Relaxed structures from a DFT study of a Ga vacancy near the interface of SiO2 on GaN(1-100)

They can include metastable forms and reference structures, such as a clean host or a free molecule. Learned potentials proposed many of the starting structures, and made any amorphous part.

A periodic cell (Ga159H8N160O140Si70, net moment 3 μB), relaxed in HSE06:
537
Lattice="12.7344 10.3688 0 -12.7344 10.3688 0 -0.7418 0.9081 25.2844" pbc="T T T"
N -1.837 4.702 0.422
N -1.841 15.07 0.395
Ga -1.826 2.73 0.598
N 4.579 4.839 0.633
Ga 1.396 8.041 0.607
N -1.881 9.884 0.649
N 10.856 9.897 0.646
N -11.265 10.041 0.603
N 1.467 10.031 0.603
Ga -1.831 13.095 0.591
N 1.416 15.116 0.629
N 4.579 15.205 0.635
Ga -1.808 18.312 0.644
Ga 1.405 18.422 0.595
Ga 1.412 2.798 0.692
N -5.018 4.609 0.702
N 1.4 4.749 0.676
Ga -1.801 7.933 0.657
Ga -4.992 8.02 0.701
Ga 7.733 8.016 0.688
Ga 1.405 13.16 0.684
N -5.022 14.983 0.679
Ga -8.177 8.059 0.807
Ga 4.553 8.053 0.807
N -8.107 10.013 0.834
N 4.622 10.01 0.831
Ga 4.595 13.247 0.807
Ga -8.129 13.252 0.811
N -5.033 9.986 0.911
N 7.698 9.988 0.905
Ga -4.988 13.078 0.949
Ga 7.733 13.065 0.944
Ga -0.253 15.809 1.379
Ga -0.21 0.244 1.491
Ga -3.394 5.361 1.547
Ga -0.248 5.424 1.475
Ga -0.214 10.599 1.491
N -0.219 2.192 1.575
Ga 2.975 5.479 1.598
N -3.389 7.309 1.631
N -0.182 7.376 1.592
N -0.221 12.546 1.566
Ga -3.388 15.731 1.567
Ga 2.969 15.848 1.589
N -3.394 17.688 1.608
N -0.18 17.749 1.567
Ga -6.56 5.425 1.653
Ga 6.184 5.419 1.658
N -6.572 7.368 1.69
N 2.921 7.421 1.676
N 6.161 7.368 1.687
Ga -3.383 10.586 1.726
Ga 2.987 10.649 1.693
Ga 9.348 10.58 1.721
Ga -9.741 10.655 1.694
N -3.318 12.521 1.728
N 9.407 12.525 1.726
N -9.746 12.604 1.688
N 2.982 12.602 1.687
N 2.922 17.792 1.673
Ga -6.58 10.643 1.841
Ga 6.148 10.634 1.838
N -6.611 12.58 1.839
N 6.114 12.574 1.835
N -0.022 15.084 3.199
Ga -0.222 2.821 3.417
N -3.384 4.771 3.42
N -0.229 4.785 3.353
N 2.97 4.812 3.438
Ga 9.317 7.949 3.44
Ga -0.202 8.006 3.426
N -0.206 9.972 3.376
Ga -0.233 13.159 3.413
N -3.461 15.128 3.363
N 2.977 15.18 3.434
Ga -0.162 18.374 3.392
N -0.195 20.344 3.369
Ga -3.36 2.818 3.522
Ga 2.975 2.857 3.506
Ga -9.779 8.029 3.5
Ga -6.569 8.002 3.525
Ga -3.381 7.97 3.467
Ga 2.941 8.023 3.503
Ga 6.154 7.994 3.525
N -3.38 9.926 3.527
N 9.348 9.927 3.522
N -9.762 9.984 3.502
N 2.967 9.981 3.501
Ga -3.349 13.245 3.519
Ga 2.966 13.221 3.505
N -6.588 15.177 3.502
N 6.157 15.169 3.495
N -6.58 9.95 3.612
N 6.148 9.947 3.611
Ga -6.57 13.232 3.612
Ga 6.151 13.219 3.608
Ga -1.787 5.418 4.347
Ga 1.352 5.428 4.34
N -1.77 2.172 4.411
N 1.361 2.208 4.38
Ga -4.961 5.419 4.391
Ga 4.55 5.443 4.402
N -8.189 7.388 4.426
N -4.968 7.363 4.422
N -1.775 7.367 4.39
N 1.355 7.38 4.415
N 4.536 7.389 4.428
N 7.757 7.368 4.425
Ga -11.374 10.624 4.371
Ga -1.773 10.588 4.379
Ga 1.355 10.611 4.373
Ga 10.964 10.579 4.379
N -1.77 12.553 4.412
N 1.358 12.568 4.383
N 7.777 12.555 4.448
Ga -4.925 15.786 4.379
Ga 1.371 15.816 4.36
Ga 4.556 15.812 4.401
N 1.365 17.754 4.415
N -1.771 17.975 4.393
Ga -8.187 10.621 4.458
Ga -4.958 10.604 4.454
Ga 4.54 10.614 4.458
Ga 7.769 10.594 4.452
N -8.19 12.574 4.459
N -4.949 12.555 4.452
N 4.537 12.571 4.458
Ga -1.792 2.827 6.235
Ga 1.365 2.838 6.218
N -4.971 4.784 6.233
N -1.797 4.784 6.2
N 1.362 4.793 6.194
N 4.554 4.796 6.242
Ga -1.778 8.006 6.233
N -11.365 9.98 6.213
N -1.783 9.962 6.224
N 1.371 9.969 6.214
N 10.952 9.969 6.235
Ga -1.796 13.151 6.235
Ga 1.362 13.197 6.218
N -4.982 15.155 6.235
N 1.37 15.161 6.194
N 4.562 15.164 6.238
Ga -8.184 8.02 6.266
Ga -4.975 8.007 6.257
Ga 1.371 8.013 6.251
Ga 4.545 8.018 6.267
Ga 7.753 8.015 6.253
N -8.188 9.969 6.274
N -4.976 9.956 6.276
N 4.546 9.969 6.275
N 7.759 9.965 6.278
Ga -8.18 13.212 6.273
Ga -4.966 13.199 6.268
Ga 4.553 13.209 6.273
Ga 7.767 13.199 6.27
Ga -1.779 18.382 6.285
Ga 1.377 18.4 6.25
N -1.801 15.074 6.471
Ga -0.217 5.425 7.147
Ga 2.949 5.432 7.139
N -9.783 12.566 7.147
N 2.951 12.565 7.147
Ga -6.577 15.796 7.149
Ga 2.963 15.803 7.141
N -0.213 2.195 7.157
Ga -3.376 5.419 7.153
N -6.585 7.376 7.167
N -3.368 7.371 7.157
N -0.199 7.378 7.204
N 2.952 7.385 7.204
N 6.148 7.38 7.168
Ga -9.783 10.613 7.162
Ga -6.582 10.607 7.161
Ga -3.376 10.593 7.16
Ga -0.202 10.593 7.16
Ga 2.948 10.608 7.163
Ga 6.15 10.607 7.162
Ga 9.36 10.609 7.161
N -3.384 12.546 7.188
N -0.207 12.547 7.16
N -6.572 12.565 7.166
N 6.163 12.565 7.164
N 9.358 12.563 7.183
Ga -3.433 15.806 7.18
Ga -0.17 15.817 7.172
Ga 6.168 15.795 7.151
N -3.378 17.747 7.167
N -0.187 17.755 7.212
N 2.953 17.755 7.2
Ga -0.202 20.98 7.161
Ga -0.223 2.837 8.982
N -3.38 4.784 8.997
N -0.221 4.793 8.992
N 2.952 4.795 8.973
Ga -6.59 8.015 9.005
Ga -3.363 8.012 8.988
Ga 6.14 8.015 9.006
N -9.779 9.971 8.99
N -6.589 9.965 8.983
N -3.381 9.967 8.993
N -0.205 9.961 8.993
N 2.955 9.97 8.992
N 6.145 9.966 8.984
N 9.353 9.973 8.992
Ga -9.774 13.206 8.969
Ga -6.57 13.209 8.992
Ga -3.394 13.199 9.021
Ga -0.222 13.2 8.981
Ga 2.96 13.203 8.969
Ga 6.166 13.208 8.992
Ga 9.344 13.203 9.021
N -6.568 15.163 8.993
N -3.393 15.152 9.018
N -0.211 15.161 9.007
N 2.956 15.163 8.972
N 6.171 15.161 8.992
Ga -3.369 18.388 8.999
N -0.203 20.335 8.993
Ga -0.181 8.012 9.058
Ga 2.955 8.024 9.058
Ga -0.175 18.39 9.07
Ga 2.959 18.395 9.058
N -1.8 2.201 9.94
N 1.369 2.179 9.861
Ga -4.965 5.404 9.935
Ga 4.555 5.44 9.876
Ga 1.369 5.454 9.909
N -4.97 7.357 9.86
N 7.76 7.359 9.865
Ga -11.353 10.583 9.937
Ga -8.183 10.594 9.906
Ga -4.997 10.622 9.873
Ga -1.789 10.607 9.908
Ga 1.379 10.579 9.937
Ga 4.55 10.592 9.907
Ga 7.736 10.624 9.875
Ga 10.946 10.61 9.91
N 1.37 12.545 9.863
N -8.169 12.554 9.866
N -1.8 12.569 9.939
N 4.566 12.554 9.866
Ga -4.978 15.774 9.949
Ga 1.381 15.824 9.919
Ga 4.561 15.808 9.876
Ga -1.805 5.411 9.951
N -8.183 7.389 9.978
N -1.781 7.365 9.952
N 4.548 7.39 9.98
N -4.996 12.579 9.953
N 7.741 12.58 9.95
Ga -1.806 15.78 9.954
N -1.781 17.736 9.951
N 1.4 7.399 10.08
N 1.405 17.769 10.083
Ga 1.376 2.871 11.638
Ga -4.961 8.033 11.644
Ga 7.77 8.035 11.648
Ga 1.377 13.237 11.64
N 1.36 4.833 11.718
N 4.559 4.802 11.679
N -8.203 9.957 11.725
N -5.013 9.978 11.671
N -1.786 9.953 11.723
N 4.532 9.958 11.726
N 7.721 9.979 11.672
N 10.948 9.953 11.723
Ga -8.182 13.214 11.665
Ga 4.554 13.213 11.665
N 1.364 15.2 11.723
N 4.562 15.17 11.677
Ga -1.793 2.848 11.777
N -4.947 4.775 11.796
N -1.829 4.796 11.804
Ga -8.158 8.023 11.844
Ga -1.777 8.004 11.773
Ga 4.574 8.023 11.845
N -11.349 9.932 11.759
N 1.385 9.931 11.759
Ga -5.022 13.2 11.814
Ga -1.793 13.216 11.777
Ga 7.714 13.202 11.812
N -4.952 15.143 11.805
N -1.828 15.165 11.805
Ga -1.777 18.374 11.775
Ga 1.41 8.011 12.015
Ga 1.414 18.382 12.019
N -9.785 12.595 12.517
N 2.951 12.594 12.517
N -0.164 2.146 12.611
N -6.484 7.331 12.606
N 6.249 7.332 12.609
N -3.414 7.421 12.646
Ga -3.41 10.58 12.588
Ga 9.325 10.581 12.59
N -3.397 12.514 12.637
N -0.164 12.515 12.613
N 9.338 12.514 12.637
Ga 6.148 15.744 12.65
N -3.415 17.791 12.647
Ga -0.215 5.368 12.749
Ga 2.983 5.409 12.655
Ga -6.601 10.544 12.662
Ga -0.203 10.545 12.691
Ga 6.133 10.545 12.664
Ga -9.773 10.615 12.715
Ga 2.961 10.613 12.716
N -6.645 12.507 12.721
N 6.092 12.508 12.721
Ga -6.593 15.744 12.657
Ga 2.988 15.777 12.658
Ga -0.202 20.915 12.69
Ga -3.393 5.441 12.811
Ga -0.213 15.737 12.751
Ga -3.394 15.809 12.812
N -0.243 7.323 12.906
N -0.242 17.692 12.905
N 3.102 7.367 13.103
N 3.103 17.735 13.102
H -3.367 12.783 13.62
H 9.367 12.785 13.62
Si 0.037 2.76 14.241
O -0.187 4.338 14.248
O 2.882 4.442 14.153
O -6.64 9.532 14.181
O 6.096 9.534 14.183
O -3.574 9.772 14.183
O 9.161 9.773 14.184
H -9.849 10.278 14.196
H 2.885 10.279 14.198
Si 0.04 13.131 14.243
Si -9.842 13.227 14.159
Si 2.895 13.226 14.16
O -0.181 14.709 14.249
O -6.755 14.77 14.181
O 2.888 14.81 14.155
O 5.984 14.773 14.175
Si -6.361 7.964 14.25
Si 6.373 7.965 14.253
Si -3.518 8.18 14.251
O -0.23 9.613 14.264
Si -6.983 13.201 14.327
Si 5.755 13.204 14.326
Si -3.518 18.549 14.252
O -0.228 19.982 14.262
Si -0.587 8.077 14.511
Si -0.586 18.446 14.51
O -3.282 5.044 14.591
O -3.271 15.414 14.59
O 1.506 2.297 14.777
O -8.466 12.716 14.814
O 1.509 12.666 14.777
O 4.273 12.715 14.813
O -7.522 7.075 14.938
O 5.212 7.077 14.941
Si 3.636 7.482 14.883
O -4.905 7.602 14.885
O 7.829 7.602 14.886
O -2.131 7.756 14.933
Si 3.637 17.848 14.882
O -2.129 18.126 14.933
O -1.084 1.929 15.051
O -1.083 12.306 15.056
O -6.071 12.52 15.436
O 6.667 12.529 15.438
O -9.042 8.912 15.678
O 3.693 8.915 15.681
O 2.851 6.45 15.839
O 0.159 7.39 15.757
O 2.851 16.817 15.837
O 0.161 17.757 15.754
Si -3.383 4.72 16.161
Si -3.38 15.092 16.159
O -4.844 4.149 16.513
O -4.838 14.509 16.498
Si -1.374 2.303 16.591
O -2.362 3.545 16.586
Si -1.369 12.681 16.597
O -2.35 13.929 16.598
Si -5.471 13.081 16.821
Si 7.26 13.086 16.828
O -4.493 11.864 17.149
O 8.237 11.867 17.155
O 0.022 2.728 17.264
O -3.124 5.877 17.255
Si -8.837 9.16 17.283
Si 3.898 9.163 17.287
O 0.03 13.1 17.268
O -3.143 16.257 17.25
Si 0.096 7.589 17.376
O -1.963 11.418 17.401
O 10.766 11.41 17.398
Si 0.095 17.956 17.373
Si 2.785 6.417 17.47
Si 2.784 16.783 17.467
O 0.401 9.163 17.583
O -9.941 10.289 17.643
O 2.794 10.293 17.646
O 0.399 19.529 17.583
O 1.245 6.589 17.926
O 1.244 16.956 17.924
O -9.105 7.705 17.957
O 3.629 7.708 17.959
O -7.451 9.626 18
O 5.282 9.629 18.008
O -6.444 13.344 18.064
O 6.284 13.34 18.071
O 3.413 15.465 18.148
O 3.417 5.1 18.151
O -1.252 7.29 18.187
Si -3.373 11.459 18.194
Si 9.36 11.463 18.196
O -1.255 17.654 18.179
Si -11.292 9.987 18.48
Si 1.442 9.989 18.483
Si -2.617 6.549 18.627
Si -2.623 16.921 18.621
Si 0.435 2.506 18.807
O -3.698 10.034 18.795
O 9.03 10.045 18.807
Si 0.434 12.877 18.813
O 1.651 3.462 19.106
O -3.793 7.526 19.136
O -11.919 11.336 19.056
O 0.816 11.338 19.06
O 1.647 13.833 19.125
O -3.79 17.904 19.139
Si 3.102 4.037 19.34
O -3.315 12.611 19.328
O 9.427 12.622 19.324
Si 3.1 14.409 19.345
O -8.578 13.197 19.393
O 4.154 13.201 19.405
Si -6.996 12.944 19.517
Si 5.736 12.944 19.527
Si -7.103 9.862 19.593
Si 5.628 9.86 19.603
O 1.845 9.013 19.678
O 1.848 19.378 19.674
O -0.772 2.941 19.765
Si -4.177 8.916 19.836
Si 8.556 8.921 19.843
O -6.689 11.401 19.823
O 6.036 11.401 19.837
O -0.78 13.307 19.763
O -2.301 5.619 19.938
O -2.307 15.983 19.926
O -5.791 9 20.039
O 6.942 9.002 20.047
Si -2.13 2.406 20.427
Si -2.136 12.77 20.429
O -8.418 9.585 20.517
O 4.313 9.575 20.526
O -6.338 13.793 20.733
O 6.398 13.796 20.741
O 3.111 4.697 20.803
Si -9.81 8.797 20.837
Si 2.92 8.787 20.84
O 3.115 15.081 20.803
O 3.323 7.248 20.921
O 3.334 17.63 20.934
O -1.841 11.291 20.969
O 10.893 11.293 20.963
O -4.573 15.706 21.146
O -4.566 5.336 21.162
O 5.471 5.817 21.222
O -3.309 9.111 21.205
O 9.425 9.115 21.212
O 5.48 16.191 21.227
Si -2.966 5.091 21.326
Si -2.974 15.46 21.315
O -2.636 3.511 21.481
Si 3.876 5.894 21.531
O -2.643 13.88 21.477
Si -6.044 15.161 21.537
Si 6.695 15.162 21.545
Si 3.884 16.271 21.533
O -0.677 8.994 21.778
Si -2.021 9.918 21.794
O -0.673 19.375 21.776
Si -2.021 20.293 21.794
O -10.67 9.181 22.137
O 2.059 9.16 22.143
O -2.386 5.767 22.714
O -2.393 16.145 22.696
Si 0.581 9.293 22.792
Si 0.587 19.678 22.786
O 3.478 5.796 23.108
O -12.417 10.892 23.121
O 0.314 10.877 23.122
O 3.49 16.166 23.11
O -6.027 15.048 23.158
O 6.707 15.053 23.168
O -2.213 10.417 23.311
O 10.526 10.431 23.31
O -4.523 11.044 23.835
O 8.213 11.049 23.833
O -7.303 11.077 23.899
O 5.429 11.077 23.894
O -10.1 11.267 23.855
O 2.632 11.259 23.851
O -4.471 16.984 23.93
O -4.459 6.604 23.957
Si -2.854 6.463 24.11
O -7.1 6.818 24.139
O 5.626 6.819 24.115
Si -2.869 16.837 24.092
O 0.56 18.814 24.144
O 0.552 8.434 24.154
Si -5.837 16.225 24.243
Si -5.83 5.854 24.257
Si -2.989 11.399 24.291
Si 9.746 11.411 24.289
Si -11.631 11.668 24.266
Si 1.1 11.655 24.266
O -2.643 2.603 24.37
O 0.794 2.859 24.374
Si 4.041 6.62 24.369
O -2.29 7.918 24.381
O -2.637 12.959 24.367
O 0.794 13.216 24.369
Si 4.045 16.989 24.373
O -2.294 18.289 24.372
O -9.252 8.097 24.529
O 3.477 8.096 24.528
H -5.692 8.729 24.472
H 7.019 8.74 24.457
Si 6.86 11.541 24.549
Si -8.698 11.675 24.511
Si 4.031 11.67 24.507
Si -5.87 11.543 24.555
O -8.656 13.266 24.555
O 4.074 13.262 24.552
O -5.78 13.113 24.674
O 6.951 13.113 24.665
H 0.737 16.339 24.943
H 0.69 5.992 24.995
